Calculations on hexagonal FrScS2 (space group P6_3/mmc, #194) with SG4 yield an E_form of -1.62 eV atom⁻¹.

Calculations on orthorhombic K3Li2I5 (space group Imm2, #44) with PBEsol yield a Hill shear modulus of 4.88 GPa, a Young's modulus (Voigt–Reuss–Hill average) of 12.98 GPa, a VRH Poisson's ratio of 0.331, a polycrystalline longitudinal sound velocity of 2.414 km s⁻¹ and a transverse wave speed cT in a polycrystalline solid of 1.213 km s⁻¹.

With PBEsol, we obtain for tetragonal KNaLiVSe4 (space group I-4, #82) an average volume per atom of 26.6 Å3/atom.

With PBEsol, we obtain for tetragonal BaCo2Ge2 (space group I4/mmm, #139) a calculated E_gap of 0.00 eV.

With HSE06, we obtain for rhombohedral GaAlN2 (space group R3m, #160) a calculated E_gap of 3.88 eV.

With GFN1-xTB (tight binding), we obtain for rhombohedral TiSi6C7 (space group R3m, #160) an electron band mass of 2.00 m_e.

Calculations on triclinic Hg3As2I2 (space group P-1, #2) with rVV10 (remark: doubtful: it relaxed to a cell whose proportions differ from the given one's by over 8%) yield a bulk modulus B0 of 24 GPa.

Calculations on trigonal Ga3Al3Sb5As (space group P3m1, #156) with r2SCAN yield an electron band mass of 0.15 m_e.

Calculations on monoclinic LuPd2Au (space group C2/m, #12) with r2SCAN yield a calculated E_gap of 0.00 eV.

With r2SCAN, we obtain for Sb2O5 (space group Fdd2) (-2% biaxial strain in the (001) plane) (remark: doubtful: two programs disagree under PBEsol) a strain perpendicular to the (001) plane of 2.819 %.

With HSE06, we obtain for Zr6AuGa (space group Pm-3) (remark: doubtful: it includes the strain energy of another functional's geometry) an E_form of -0.34 eV atom⁻¹.

With HSE06, we obtain for orthorhombic TiGe (space group Cmcm, #63) (remark: doubtful: it includes the strain energy of another functional's geometry) an E_form of -0.64 eV atom⁻¹.